DFT results

CH3NH2(ads) → CH3(ads) + NH2(ads) on Ru(0001); rev-vdW-DF2 (remark: not checked against measurements); reaction energy at infinite separation of the adsorbed species: -0.43 eV